| crystal | symmetry | system | method | quadrupole coupling eQVzz/h of ²⁷Al [MHz] | net spin on the atom (in its Voronoi cell) [electrons] |
|---|---|---|---|---|---|
| wurtzite aluminum nitride | P6₃mc | complex formed by a beryllium-on-aluminum substitution and a lithium-on-aluminum substitution (BeAl–LiAl), charge -1, spin 1, about C1 symmetry, nucleus: Al with 4 N at 1.87 to 1.91 Å, 4.64 Å from the atom with the most spin | PBEsol on HSE06 geometries | 4.76 | -0.001 |
| α-Al2O3 | R-3c | Ga on Al's site next to Ga on Al's site, charge +1, spin 1/2, about C1 symmetry, nucleus: Al with 6 O at 1.84 to 1.96 Å, 1.91 Å from the atom with the most spin | r²SCAN on HSE06 geometries | -2.28 | -0.005 |